DFT results

PrPdIn (space group P-62m) | r²SCAN | reflectance at 450 nm: 45 % | reflectance at 550 nm: 53 % | reflectance at 633 nm: 50 % | reflectance at 650 nm: 51 %
Zr2Pd9Ge (space group P4/mmm) | r²SCAN | reflectance at 450 nm: 63 % | reflectance at 550 nm: 62 % | reflectance at 633 nm: 57 % | reflectance at 650 nm: 57 %
ordered Ba0.5Ca0.5CuGa (space group P-3m1) | r²SCAN | reflectance at 450 nm: 59 % | reflectance at 550 nm: 70 % | reflectance at 633 nm: 67 % | reflectance at 650 nm: 67 %
ZnRhY (space group Pnma) | r²SCAN | reflectance at 450 nm: 55 % | reflectance at 550 nm: 56 % | reflectance at 633 nm: 57 % | reflectance at 650 nm: 57 %
InFe4Ta (space group F-43m) | r²SCAN | reflectance at 450 nm: 52 % | reflectance at 550 nm: 56 % | reflectance at 633 nm: 54 % | reflectance at 650 nm: 54 %
Pt2Pd4La2P (space group I4/mmm) | r²SCAN | reflectance at 450 nm: 44 % | reflectance at 550 nm: 41 % | reflectance at 633 nm: 44 % | reflectance at 650 nm: 45 %
YCu2Zn2 (space group P4/nmm) | r²SCAN | reflectance at 450 nm: 44 % | reflectance at 550 nm: 74 % | reflectance at 633 nm: 81 % | reflectance at 650 nm: 81 %
LiPdCd (space group P3m1) | r²SCAN | reflectance at 450 nm: 53 % | reflectance at 550 nm: 60 % | reflectance at 633 nm: 60 % | reflectance at 650 nm: 61 %